Crystal  Space group  System  Functional  Remark  Electronic density of states near the Fermi level (within about 0.2 eV) [states/eV per atom]
MoRu2Al6  Fmmm  +1% biaxial strain in the (001) plane  DFT (LDA)  -  0.712
tetragonal Ti8Pb  I4/mmm  -  DFT (r2SCAN)  doubtful: the average over energy may be far from the value at the Fermi level itself, and can even change the other way  1.125